Compound; Space group; Method; Volume [Å³ per atom]
Cd₂Hg₂SeSTe₂; Pmm2; PET-MAD-S 1.6 (machine-learned potential); 31.3